DFT results

According to transition-state theory on r²SCAN+rVV10, the reaction O-SiMe3* + WF6 → O-WF5* + SiMe3F (inhibitor's displacement; following O-H* + SiMe3(NMe2) → O-SiMe3* + HNMe2; the grafted Si is bonded to one O of the surface) on α-cristobalite SiO2(101) with 4.9 Q3 silanols (single Si-OH) per nm² (cell cross-section 1.63 nm² parallel to the surface) (remark: not checked against measurements; a higher saddle may lie on the way) has a log10 of the rate of crossing the barrier in s⁻¹ (from the gas at 1 Torr, per free site, 100 °C) of -18.1, a log10 of the rate of crossing the barrier in s⁻¹ (from the gas at 1 Torr, per free site, 200 °C) of -14.5, a log10 of the rate of crossing the barrier in s⁻¹ (from the gas at 1 Torr, per free site, 300 °C) of -12.1, a log10 of the rate of crossing the barrier in s⁻¹ (from the gas at 1 Torr, per free site, 400 °C) of -10.4, a log10 of the rate constant of crossing the barrier in s⁻¹ (from the adsorbed state, 100 °C) of -12.3 and a log10 of the rate constant of crossing the barrier in s⁻¹ (from the adsorbed state, 200 °C) of -7.7.
At the transition-state theory on RPBE//r²SCAN+rVV10 level, the reaction SiF4(g) → SiF3* + F* (dissociative adsorption) at the two atoms of one dimer (bare Si and bare Si) on otherwise saturated H/Si(001)-(2×1) surface (calculated in a cell of 2.36 square nanometers) (remark: r2SCAN+rVV10 missed its lab check on barriers) shows a log10 of the rate of crossing the barrier in s⁻¹ (from the gas at 1 Torr, per free site, 400 °C) of -2.2, a log10 of the rate of crossing the barrier in s⁻¹ (from the gas at 1 Torr, per free site, 600 °C) of -1.1, a log10 of the rate of crossing the barrier in s⁻¹ (from the gas at 1 Torr, per free site, 800 °C) of -0.4 and a log10 of the rate of crossing the barrier in s⁻¹ (from the gas at 1 Torr, per free site, 1000 °C) of 0.1.